Computed values

Q: What does r2SCAN+rVV10 give for K2S5 (space group P212121)?
A: The G-modulus is 9 GPa and the elastic modulus (E) is 24 GPa.